Simulation summary

trigonal GaB2P3 (P3m1)
functional: r2SCAN meta-GGA
remark: doubtful: it includes the strain energy of another functional's geometry
enthalpy of formation: -0.26 eV per atom

orthorhombic ZrWSiGe (Pmm2)
functional: DFT (PBEsol)
enthalpy of formation: -0.24 eV per atom

orthorhombic Pt2CoFe (Cmmm)
functional: r2SCAN meta-GGA
remark: doubtful: it includes the strain energy of another functional's geometry
enthalpy of formation: -0.24 eV per atom

tetragonal RuSnBa2O6 (P4/mmm)
functional: SevenNet-l3i5 (machine-learned potential)
enthalpy of formation: -1.91 eV per atom

monoclinic Sn2CdPbS4 (C2/m)
functional: MACE-MPA-0 (machine-learned potential)
enthalpy of formation: -0.46 eV per atom

orthorhombic WNb2Ti3N6 (Cmmm)
functional: PET-OMat-S (machine-learned potential)
enthalpy of formation: -1.15 eV per atom

monoclinic W2HgMgO8 (P2)
functional: DFT (PBE)
remark: doubtful: it includes the strain energy of another functional's geometry
enthalpy of formation: -1.99 eV per atom

tetragonal WZrO5 (I4mm)
functional: r2SCAN meta-GGA
enthalpy of formation: -2.74 eV per atom

Ba2BiTaO6 (R-3)
functional: DFT-LDA
remark: doubtful: it includes the strain energy of another functional's geometry
enthalpy of formation: -3.00 eV per atom

trigonal W4STe7 (P3m1)
functional: MS2
remark: doubtful: it includes the strain energy of another functional's geometry
enthalpy of formation: -0.15 eV per atom

PbSiSb2 (R3m)
functional: DFT-LDA
enthalpy of formation: 0.26 eV per atom

hexagonal lanthanum oxide (La2O3) (P6/mmm), initial structure: P321
functional: DFT (PBEsol)
enthalpy of formation: -3.27 eV per atom
experiment: La2O3 (hexagonal, P-3m1): formation enthalpy = -3.718 eV/atom (298.15 K)

Zr2Si3C5 (R3m)
functional: DFT-LDA
remark: doubtful: it includes the strain energy of another functional's geometry
enthalpy of formation: 0.01 eV per atom

trigonal Al3In3B2N8 (P3m1)
functional: MACE-MPA-0 (machine-learned potential)
enthalpy of formation: -0.40 eV per atom

GaAlSb2 (P3m1)
functional: MS2
enthalpy of formation: -0.18 eV per atom

trigonal Zn3Cd3Mg2O8 (P3m1)
functional: DFT-LDA
remark: doubtful: it includes the strain energy of another functional's geometry
enthalpy of formation: -1.67 eV per atom

Ir2AlSi2 (P-3m1)
functional: PW91
enthalpy of formation: -0.60 eV per atom

ZnCdNb2O7 (Imma)
functional: DFT (PBE)
remark: doubtful: it includes the strain energy of another functional's geometry
enthalpy of formation: -2.23 eV per atom

monoclinic Zn3MgO4 (Cm)
functional: rSCAN
remark: doubtful: it includes the strain energy of another functional's geometry
enthalpy of formation: -2.00 eV per atom

trigonal VCrP2 (P-3m1)
functional: DFT (PBEsol)
enthalpy of formation: -0.77 eV per atom

AlGa3Bi4 (P-43m)
functional: DFT-LDA
remark: doubtful: it includes the strain energy of another functional's geometry
enthalpy of formation: 0.07 eV per atom

Ru2Ge3 (P-4c2)
functional: DFT (PBE)
remark: doubtful: it includes the strain energy of another functional's geometry
enthalpy of formation: -0.34 eV per atom

cubic lithium yttrium bromide (Li3YBr6) (Fm-3m)
functional: DFT (PBEsol)
enthalpy of formation: -1.57 eV per atom

cubic FeAgK2F6 (Fm-3m)
functional: DFT (PBE)
remark: not the ground state
enthalpy of formation: -2.24 eV per atom

hexagonal ReVS2Te2 (P-6m2)
functional: DFT-LDA
remark: doubtful: it includes the strain energy of another functional's geometry
enthalpy of formation: -0.47 eV per atom

monoclinic Sn2SSe (P2_1/c)
functional: DFT (PBEsol)
enthalpy of formation: -0.47 eV per atom

TaVSe2 (R-3m)
functional: DFT-LDA
remark: doubtful
enthalpy of formation: -0.22 eV per atom

monoclinic Sn2NiCo2S2 (C2/m)
functional: DFT-LDA
remark: doubtful: it includes the strain energy of another functional's geometry
enthalpy of formation: -0.49 eV per atom

rhombohedral In3GaCdZnO8 (R3m)
functional: AM05
remark: doubtful: it includes the strain energy of another functional's geometry
enthalpy of formation: -1.53 eV per atom

orthorhombic RuWTa (Amm2)
functional: DFT-LDA
remark: doubtful: it includes the strain energy of another functional's geometry
enthalpy of formation: -0.02 eV per atom

SrPbSn2O6 (Amm2)
functional: DFT (PBEsol)
enthalpy of formation: -1.95 eV per atom

orthorhombic silicon carbide (SiC) (Imm2)
functional: DFT (PBEsol)
enthalpy of formation: 0.09 eV per atom
experiment: SiC (phase not stated): formation enthalpy = -65.3 kJ/mol (298 K)